DFT results

Co₄Fe₂HfMn in I4/mmm, No. 139 by r2SCAN => volume 12.6 Å3/atom
rock-salt MgS in Fm-3m by HSE06 => calculated band gap 3.80 eV
MgSe2O5 in Pbcn by r2SCAN+rVV10 => bulk modulus K 68 GPa
ordered Cu₁₀Ge₁.₅Si₁.₅ (11-20) surface in R3m, No. 160 by r2SCAN => surface formation energy 1.10 J/m^2
Y2WO6 in P2/c by r2SCAN+rVV10 => magnetization M 0.00 μ_B/atom
NPt₂TiZr₃ (311) surface in Fd-3m, No. 227 by r2SCAN => surface formation energy 2.28 J/m^2
delta-AlLiO₂ by r2SCAN => rigidity modulus 142 GPa, elastic modulus (E) 335 GPa
delafossite CuScO2 in R-3m by r2SCAN => average screening-induced shift of the oxygen 1s level 1.40 eV